First-principles data

AlF3, recoiling Al atom, α-AlF3 structure, bonded to 6 F, 176-atom cell at 0 K, kicked about 3° off [11-20], 38° from pointing at a bonded neighbour, on a line that passes 0.2 Å from the Al atom 4.8 Å ahead by r²SCAN molecular dynamics (remark: not checked against measurements) → threshold displacement energy for any permanent damage 59.0 eV, threshold displacement energy for Frenkel pair formation (not necessarily involving the struck atom) 59.0 eV
antimony telluride (Sb2Te3), antimony recoil atom, tetradymite-type (R-3m), 6-fold Te coordination of the PKA, 140 atoms, 0 K, r2SCAN+rVV10 lattice constants, PKA direction [-0.38 -0.62 1 0.15] in four-index hexagonal notation, 31° from the nearest PKA→neighbour bond vector, passing 1.5 Å from the Te atom 2.6 Å along its path by r²SCAN molecular dynamics (remark: not checked against measurements; an atom ends near the limit at which its site counts as vacant) → threshold displacement energy for Frenkel pair formation (not necessarily involving the struck atom) 7.24 eV